First-principles data

ordered Cd0.2Hg0.4Zn0.4S [No. 160] was studied in PET-MAD-S 1.6 (machine-learned potential), where its incompressibility equals 62 GPa.
Within MACE-MPA-0 (machine-learned potential), Eu2PdPtGe6 [No. 38] is found to have an incompressibility of 74 GPa.
MgZrAu2Si2 [No. 187] was studied in DFT (PBEsol), where its incompressibility equals 126 GPa.
Within DFT (PBEsol), Au3VS3Se [R3m] is found to have an incompressibility of 42 GPa.